DFT results

Q: What does HSE06 give for Pb substituting for Sn in Cu10Sn3 (P63/m) (1 in 6)?
A: The electronic DOS in a window of about ±0.4 eV centered on the Fermi energy is 0.179 states/eV per atom.

Q: What does HSE06 give for the Ag₂ClBr(110) surface (I4̄2d, No. 122) (6.4 Å thick film)?
A: The E_vac − E_VBM is 7.26 eV.

Q: What does MACE-MPA-0 (machine-learned potential) give for Mg₂Ge₂Se₃Te₃ (Cm, No. 8)?
A: The V/N is 27.8 Å3/atom.

Task: estimate the optB88-vdW result for a Si atom occupying an As lattice site (Si_As) in BaSbAs (P3m1, No. 156) (1 out of 9) (remark: doubtful: it includes the strain energy of another functional's geometry).
Answer: substitutional energy 0.84 eV

Q: What does r2SCAN+rVV10 give for a Ga atom occupying a Ge lattice site (Ga_Ge) (next to 3 Si and 1 Sn) in SnGe₂Si₅ (Pm, No. 6) (1 out of 8)?
A: The substitutional energy is 0.40 eV.

Q: What does r²SCAN give for a neutral missing Rb atom (v_Rb) in RbAsO₂ (Pbcm, No. 57) (32 atoms/cell)?
A: The total spin magnetic moment of the cell is 1 μB and the maximum spin magnetic moment on a single atom is 0.176 μB.

Q: What does SG4 give for Ti₂Ni₂Cu₂InAl (P4̄m2, No. 115)?
A: The electronic DOS in a window of about ±0.4 eV centered on the Fermi energy is 0.524 states/eV per atom.

Q: What does HSE06 give for the Pd₂Ni(110) surface (Immm, No. 71) (10.8 Å thick film) (remark: doubtful: it includes the strain energy of another functional's geometry)?
A: The specific surface energy is 1.00 J m-2.

Q: What does r²SCAN give for Rh₂CoAl₃ (P4/mmm, No. 123)?
A: The elastic tensor component C13 is 130.4 GPa, the elastic tensor component C33 is 349.2 GPa, the elastic tensor component C44 is 131.7 GPa, the maximum spin magnetic moment on a single atom is 0.681 μB, the VRH Poisson's ratio is 0.251 and the longitudinal acoustic velocity (polycrystalline average) is 6.940 km s⁻¹.

Task: estimate the HSE06 result for the (10-10) surface of RbVBr3 (P63/mmc) (6.3 Å film).
Answer: E_vac − E_VBM 4.62 eV

Q: What does r²SCAN give for the CoNi₂Al₂(001) surface (I4/mmm, No. 139) (21.5 Å thick film)?
A: The vacuum work function is 4.75 eV.

Task: estimate the r²SCAN result for the Y₂RhZn₆(112̄0) surface (P3̄m1, No. 164) (5.6 Å thick film).
Answer: electronic DOS in a window of about ±0.2 eV centered on the Fermi energy 0.610 states/eV per atom

Q: What does r²SCAN give for the Rb₂NiH₄(100) surface (I4/mmm, No. 139) (8.8 Å thick film)?
A: The E_vac − E_VBM is 3.25 eV.

Q: What does optB88-vdW give for an In atom occupying a Nb lattice site (In_Nb) in Li₂NbO₃ (C2/m, No. 12) (1 out of 6) (remark: doubtful: it includes the strain energy of another functional's geometry)?
A: The substitutional energy is 3.24 eV.

Task: estimate the LDA result for a Pb atom occupying a Sn lattice site (Pb_Sn) in Sr₄SnO₆ (R3̄c, No. 167) (1 out of 4) (remark: doubtful: it includes the strain energy of another functional's geometry).
Answer: substitutional energy 2.72 eV

Q: What does r2SCAN+D3(BJ)-ATM give for a sheet of CdSn2I6 (C2/m) (1 layer)?
A: The E_form is -0.77 eV per atom.